Calculated properties

crystal	system	functional	remark	E_vac − E_VBM [eV]
Al2SeS	isolated sheet, biaxial strain ε∥ = -2%	GGA-PBE	doubtful	6.05